trigonal tellurium [P3_121], P_i defect by r²SCAN+rVV10 -> Bader charge of the P atom in charge state +3 -0.10 e, Bader charge of the P atom in charge state +1 -0.22 e, Bader charge of the P atom in charge state 0 -0.25 e, Bader charge of the P atom in charge state -1 -0.29 e
quartz-type germanium(IV) oxide, P_O defect by r2SCAN meta-GGA -> Bader charge of the P atom in charge state +5 2.71 e, Bader charge of the P atom in charge state +4 2.81 e, Bader charge of the P atom in charge state +3 1.84 e, Bader charge of the P atom in charge state +1 0.83 e, Bader charge of the P atom in charge state 0 -0.26 e, Bader charge of the P atom in charge state -1 -0.61 e
InAl7N8 [Cm], P on In's site, an ordered alloy by r2SCAN meta-GGA -> Bader charge of the P atom in charge state +2 3.48 e, Bader charge of the P atom in charge state 0 1.94 e